Calculated properties

BEEF-vdW predicts that CoGaMgO₄ in Imma (remark: doubtful: it includes the strain energy of another functional's geometry) has a heat of formation of -1.87 eV atom⁻¹.